Simulation summary

At the HSE06 level, Hf6FeNi (space group #12) shows a density of states within about 0.4 eV of the Fermi energy of 0.761 states/eV per atom.
According to LDA, Ge substituting for Al (site 2 of 2) in Co4GaAl3 (space group Pmmm) (1 in 12) has a density of states within about 0.4 eV of the Fermi energy of 0.604 states/eV per atom.
According to r²SCAN+rVV10, a neutral platinum-on-cobalt antisite defect (Pt_{Co}) in ZrCoPt2 (space group #139) (36-atom cell) has a density of states within about 0.4 eV of the Fermi energy of 0.465 states/eV per atom, a spin polarization P close to the Fermi level of -27.33 %, a total magnetization of the cell of 14.29 Bohr magnetons and a largest local magnetic moment (spin contribution) of 1.938 Bohr magnetons.
According to rVV10, lithium on the copper site (Li_{Cu}) in CuAs2Se (space group #156) (1 in 9) has a density of states within about 0.4 eV of the Fermi energy of 0.499 states/eV per atom.
According to PBEsol, CrCo2Zn2 (space group I4/mmm) has a density of states within about 0.4 eV of the Fermi energy of 0.740 states/eV per atom.
According to HSE06, Ta5As2P3 (space group #187) has a density of states within about 0.4 eV of the Fermi energy of 0.114 states/eV per atom.
At the mBEEF level, HfTi3C2 (space group P-3m1) shows a density of states within about 0.4 eV of the Fermi energy of 0.760 states/eV per atom.
At the r²SCAN+D3(BJ)-ATM level, a neutral palladium monovacancy (V_{Pd}) in Y2Pd2Ga (space group #127) (30-atom cell) shows a density of states within about 0.4 eV of the Fermi energy of 0.557 states/eV per atom.
At the r²SCAN+SOC level, a neutral Zr-on-Pd antisite (site 4 of 4) in Zr2Pd9Ge (space group P4/mmm) (24-atom cell) shows a density of states within about 0.4 eV of the Fermi energy of 0.345 states/eV per atom.
At the HSE06 level, Ca2Rh4GaSn3 (space group #21) shows a density of states within about 0.4 eV of the Fermi energy of 0.386 states/eV per atom.
At the LDA level, platinum on the nickel site (Pt_{Ni}) (site 3 of 3) in MoNi5 (space group #65) (1 in 30) shows a density of states within about 0.4 eV of the Fermi energy of 1.063 states/eV per atom.
According to PBEsol, PtCoNiCuRu4 (space group #107) has a density of states within about 0.4 eV of the Fermi energy of 1.308 states/eV per atom, a spin polarization P close to the Fermi level of -8.80 %, a largest local magnetic moment (spin contribution) of 1.159 Bohr magnetons and a mixing enthalpy with respect to P4mm PtNi2CuRu4 and P4mm PtCo2CuRu4 of 8.276 meV atom⁻¹.
At the HSE06 level, titanium on the zirconium site (Ti_{Zr}) (11-fold site) in Hf2Zr7 (space group #189) (1 in 21) shows a density of states within about 0.4 eV of the Fermi energy of 0.811 states/eV per atom.
According to rev-vdW-DF2, Nb2Te3Se3 (space group Pm) has a density of states within about 0.4 eV of the Fermi energy of 0.484 states/eV per atom and a mixing enthalpy with respect to P21/m NbTe3 and P21/m NbSe3 of 11.62 meV atom⁻¹.
According to r²SCAN+SOC, a neutral platinum monovacancy (V_{Pt}) (next to 8 Pt and 4 Ti) in TiPt6Ga (space group #123) (32-atom cell) has a density of states within about 0.4 eV of the Fermi energy of 0.470 states/eV per atom.
At the HSE06 level, HfZrW2C4 (space group C2/m) shows a density of states within about 0.4 eV of the Fermi energy of 0.232 states/eV per atom.